DFT results

Formula, Symmetry, System, Theory, Remark, Result
trisilicon tetranitride, -, "primary knock-on nitrogen atom, β-Si3N4 structure, off the threefold axes, bonded to 3 Si, 182-atom cell at 0 K", r2SCAN molecular dynamics, not checked against measurements, "mean threshold displacement energy (for any lasting damage, over 6 random directions) 28.5 eV; lowest threshold displacement energy (for any lasting damage, of 12 directions tried) 16.4 eV; mean threshold displacement energy (for a Frenkel pair, not necessarily of the struck atom, over 6 random directions) 28.5 eV; lowest threshold displacement energy (for a Frenkel pair, not necessarily of the struck atom, of 12 directions tried) 16.4 eV"
Al-doped HfO2/SiO2 gate stack on Si(001), -, O atom (bonded to 2 Si at 1.62 Å with an angle of 152°; 3.3 Å from the defect's centre; 1.0 Å into the amorphous SiO2 from the Si/SiO2 interface at the channel's upper face) at a Si dangling bond (backed by three Si) (charge +1; 1.0 Å into the Si from the Si/SiO2 interface at the channel's upper face) in a stack, HSE, one small model of the interface, intrinsic-atomic-orbital (IAO) charge of O (ground state) -0.89 e
gas-phase dissociative electron attachment e⁻ + Ni(OMe)2 → Ni(OMe) + OCH3⁻, -, -, r2SCAN-D4//ωB97X-D3(BJ), not checked against measurements, thermochemical threshold energy at 0 K 2.40 eV
low-density a-InGaZnO4 model with ρ = 5.24 g·cm⁻³, -, "O atom (bonded to 1 In and 2 Zn; to 2 In and 2 Zn without the defect; 1.92 Å from the defect) at an O vacancy holding one H (charge +1; as H on metal; the missing O was bonded to 1 In, 1 Ga and 1 Zn; nearest metals In at 2.1 Å, Zn at 2.4 Å, Ga at 3.3 Å, In at 3.5 Å and Zn at 3.7 Å)", HSE06 on r2SCAN geometries, "such values missed their lab check; a learned potential made the glass; includes a lasting rearrangement of the glass; the sign means little, as η is near 1", quadrupole coupling C_Q of ¹⁷O -5.88 MHz
Ag_6 on one layer of hexagonal BN (h-BN), -, not reacted with the substrate, RPA@PBEsol//r2SCAN+rVV10, not checked against measurements; its convergence wasn't tested, energy of the heaped or upright form less the flat-lying form 0.19 eV
alpha-quartz SiO2, P3221, Fe on Si's site, HSE, this method missed its lab check on levels, zero phonon line (electron capture at charge 0) 5.52 eV; relaxation energy (electron capture at charge 0) 1.39 eV; mean phonon energy (electron capture at charge 0) 111 meV; lower bound on the Huang Rhys factor (electron capture at charge 0) 12.5; classical barrier to nonradiative capture (electron capture at charge 0) 3.08 eV; emission peak if radiative (electron capture at charge 0) 4.13 eV
sphalerite-structure ZnO:Mg (50 at.% of cations), -, "unstressed, disorder represented by a single Zn24Mg24O48 quasirandom cell", r2SCAN+rVV10, not checked against measurements, energy relative to the wurtzite phase 30.5 meV per formula unit
a 6-atom Sb cluster on monolayer WSe2, -, "lowest form found, unreacted with the surface", rev-vdW-DF2, the same calculation in r2SCAN+rVV10 missed its lab check, binding energy per atom against isolated adatoms (positive if bound) 2.21 eV; energy to detach one atom as an isolated adatom 2.70 eV; binding energy per atom against free atoms (positive if bound) 2.52 eV; energy to split into adsorbed clusters of 4 and 2 atoms 1.18 eV; energy to split into adsorbed clusters of 3 and 3 atoms 2.48 eV
gas-phase dissociative ionization e⁻ + GaH3(py) → GaH3 + pyridine⁺ + 2 e⁻, -, py: pyridine, B2GP-PLYP-D3(BJ)//ωB97X-D3(BJ), not checked against measurements, thermochemical threshold energy at 0 K 10.13 eV
Cl at the Cu(111)/β-Si3N4(0001) coincidence interface, -, "on the highest-compression Cu site, 1 solute per 0.50 nm², 9:1 surface-cell ratio, 0° in-plane rotation, Si3N4 under -0.3% and -0.3% strain", r²SCAN, "not checked against measurements; an idealized interface, with no sites tried inside the Si3N4", segregation energy from a substitutional site in bulk Cu (negative if bound) -0.12 eV
"intermediate in the aqueous cleavage of the Si-C bond of SiF-CH2 at a corner of the cage Si4(CH2)6, whose other corners bear H (a cluster model of SiC) by OH⁻", -, "3 further explicit waters, etchant at 1 mol/L, associative path; at this point: adduct", ωB97M-V/SMD//B3LYP-D4, -, Si-C Wiberg bond order (bond to the leaving group) 0.67; intrinsic atomic orbital charge on the central Si 1.57 e; intrinsic atomic orbital charge on the leaving C -1.11 e; Si-O Wiberg bond order (new bond) 0.65
amorphous Al2O3 with 7.2 F per nm², -, "Cl atom (bonded to B, and to Al of the surface; Cl-B 2.08 Å, Cl-surface Al 2.25 Å) of intact adsorbed BCl3, coverage 0.90 per nm²", PBEsol ΔSCF on r2SCAN+rVV10 geometries, "its lab check passed, but had no case like this; one small patch, and a learned potential made the glass; the surface is metastable, as it has a lower form; partly dissociated, with a bond stretched by over 18%; at best metastable, as a reacted form is lower; a bond of the surface opens", "core-level Cl 2p3/2 binding energy (from the vacuum level of the adsorbate-free surface, calibrated to one measured line) 206.16 eV"